| compound | space group | method | result |
|---|---|---|---|
| Sr₂Au₃Ga₈ | #139 | r2SCAN+rVV10 | density 8.34 g/cm³; energy above competing phases 0 meV/atom; cohesive energy 3.55 eV/atom; states at Fermi level 0.30 per eV per atom |
| NaLuCl₄ | #121 | r2SCAN+rVV10 | density 3.48 g/cm³; cohesive energy 4.12 eV/atom |
| LiPH₂ | #113 | r2SCAN+rVV10 | density 1.24 g/cm³; cohesive energy 2.70 eV/atom |
| KGeBr₃ | #9 | r2SCAN+rVV10 | density 3.52 g/cm³; cohesive energy 3.03 eV/atom |